Simulation summary

Slack's formula on r2SCAN's elastic constants predicts that FeAs2 [Pnnm] has a lattice thermal conductivity estimated with the Slack equation at 300 K of 63.7 W/m·K.